formula & system & theory & remark & magnitude of the difference between its faces' vacuum levels [eV] \\
\hline
freestanding Hf$_{0.5}$Zr$_{0.5}$O$_2$ membrane with (010) faces and 6 cation layers, derived from the monoclinic P21/c polymorph & alternating Hf and Zr planes, 2 O per surface per 27 Å² cell replaced by 2 F each & r2SCAN on r2SCAN+rVV10 geometries & not checked against measurements & 0.83 \\